{"formula": "SrIrZn2", "sg": "P63/mmc", "case": "Li on the Zn site, 1 in every 16 substituted", "xc": "PET-OMat-S (machine-learned potential)", "substitutional energy [eV]": 0.41}
{"formula": "Li2MgCdBi2", "sg": "P-4m2", "case": "Be substituting for Mg, 1 in 4", "xc": "AM05", "remark": "doubtful: it includes the strain energy of another functional's geometry", "substitutional energy [eV]": 1.55}
{"formula": "LaMn2BSi2", "sg": "P4/mmm", "case": "neutral Si-on-Mn antisite, 24-site supercell", "xc": "HSE06 hybrid DFT", "DOS within ~0.4 eV of EF [states/eV per atom]": 0.267, "spin polarisation near the Fermi level [%]": -3.48, "net spin magnetization integrated over the cell [μB]": 18.78, "largest on-site spin moment [μB]": 2.993}
{"formula": "Ni6AlTe2", "sg": "Cm", "case": "neutral vacancy on the Al sublattice, 36-atom cell, chemical potentials of the pure elements", "xc": "r2SCAN meta-GGA", "E_form [eV]": 4.08}
{"formula": "CaLaRh4In2", "sg": "P-6m2", "xc": "PET-OMAD-S (machine-learned potential)", "elastic stiffness constant C44 [GPa]": 23.03, "polycrystalline Poisson's ratio ν (Hill average)": 0.354, "polycrystalline longitudinal sound velocity [km/s]": 3.605, "polycrystalline transverse sound velocity [km/s]": 1.714, "ΘD (elastic) [K]": 212.6}
{"formula": "ZrRuAl", "sg": "Cmcm", "case": "neutral Ru-on-Al antisite, 36-atom cell, chemical potentials of the pure elements", "xc": "r2SCAN+D3(BJ)-ATM", "E_form [eV]": 1.76}
{"formula": "La2PtZn3Ga4", "sg": "P-4m2", "case": "neutral Zn-on-La antisite, 30-atom cell", "xc": "r2SCAN meta-GGA", "DOS within ~0.4 eV of EF [states/eV per atom]": 0.399}
{"formula": "Y2IrRh", "sg": "P4/mmm", "case": "neutral Y-on-Ir antisite, 32-site supercell", "xc": "r2SCAN meta-GGA", "DOS within ~0.4 eV of EF [states/eV per atom]": 0.448}
{"formula": "La3Ag4Sn2Ge2", "sg": "C2/m", "case": "(110) surface, 12.9 Å film", "xc": "HSEsol", "DOS within ~0.2 eV of EF [states/eV per atom]": 0.440}
{"formula": "CaPd2SiP", "sg": "I4mm", "xc": "PET-OMAD-S (machine-learned potential)", "min. optical phonon freq. at Γ (imag. as negative) [cm-1]": 100.7}
{"formula": "SrVCoP2", "sg": "I-4m2", "xc": "MACE-MPA-0 (machine-learned potential)", "remark": "without LO-TO splitting", "highest Γ-point phonon frequency [cm-1]": 350}
{"formula": "SrCaAuAl", "sg": "Amm2", "case": "neutral Ca self-interstitial, 24-atom cell, chemical potentials of the pure elements", "xc": "MACE-MPA-0 (machine-learned potential)", "E_form [eV]": 1.66}
{"formula": "WAl4", "sg": "Cm", "case": "Sn on the Al site (site 2 of 7), 1 in every 24 substituted", "xc": "DFT (PBEsol)", "substitutional energy [eV]": 0.53}
{"formula": "Ba2MgAl2As4", "sg": "C2/m", "xc": "MACE-MPA-0 (machine-learned potential)", "GH [GPa]": 22.36, "E_VRH [GPa]": 57.72, "polycrystalline Poisson's ratio ν (Hill average)": 0.291, "polycrystalline longitudinal sound velocity [km/s]": 4.060, "polycrystalline transverse sound velocity [km/s]": 2.206, "ΘD (elastic) [K]": 246.7}
{"formula": "LaHI2", "case": "sheet", "xc": "r2SCAN meta-GGA", "theoretical largest eigenvalue gap in the neighborhood of the Fermi level [eV]": 3.527, "theoretical ε(lowest unoccupied) − ε(highest occupied) [eV]": 3.527}
{"formula": "α-Gd2S3", "case": "Se on the S site (site 3 of 3), 1 in every 24 substituted", "xc": "HSE06 hybrid DFT", "theoretical largest eigenvalue gap in the neighborhood of the Fermi level [eV]": 1.091, "theoretical ε(lowest unoccupied) − ε(highest occupied) [eV]": 1.091, "net spin magnetization integrated over the cell [μB]": 112, "largest on-site spin moment [μB]": 7.016, "experiment": "undoped Gd2S3 (phase not stated): band gap = 2.55 eV"}
{"formula": "Sc4GeTe3", "sg": "Cmmm", "case": "Sb on the Ge site, 1 in every 4 substituted", "xc": "DFT-LDA", "remark": "doubtful: it includes the strain energy of another functional's geometry", "substitutional energy [eV]": -0.07}
{"formula": "ZrPdGe", "sg": "P21/m", "case": "neutral Pd-on-Zr antisite (next to 5 Ge, 6 Pd and 4 Zr), 36-atom cell, chemical potentials of the pure elements", "xc": "optB88-vdW", "remark": "doubtful: it includes the strain energy of another functional's geometry", "E_form [eV]": 1.86}
{"formula": "BaGa3Al4", "sg": "P4/mmm", "case": "neutral vacancy on the Ga sublattice (8-fold site), 32-site supercell", "xc": "HSE06 hybrid DFT", "remark": "doubtful", "DOS within ~0.4 eV of EF [states/eV per atom]": 0.209}
{"formula": "Ca2Cu3O5", "sg": "Cmmm", "case": "(100) surface, 5.8 Å film", "xc": "DFT (PBEsol)", "DOS within ~0.2 eV of EF [states/eV per atom]": 0.388}
{"formula": "Fe3CoNi6(010)", "sg": "P21/m", "case": "4.0 Å thick film", "xc": "r2SCAN+rVV10", "DOS within ~0.2 eV of EF [states/eV per atom]": 0.743, "spin polarisation near the Fermi level [%]": -59.25, "largest on-site spin moment [μB]": 3.206}
{"formula": "CaCu2Zn9", "sg": "P6/mmm", "case": "neutral vacancy on the Zn sublattice (8-fold site), 36-site supercell", "xc": "r2SCAN meta-GGA", "mean radial displacement of the defect's first coordination shell (positive outward) [Å]": -0.066, "largest displacement magnitude among host-lattice atoms [Å]": 0.289}
{"formula": "K2HgGeSe4(100)", "sg": "I-42m", "case": "7.9 Å thick film", "xc": "HSE06 hybrid DFT", "EA [eV]": 3.14}
{"formula": "Au2Sn(100)", "sg": "I4/mmm", "case": "13.0 Å thick film", "xc": "r2SCAN meta-GGA", "DOS within ~0.2 eV of EF [states/eV per atom]": 0.308}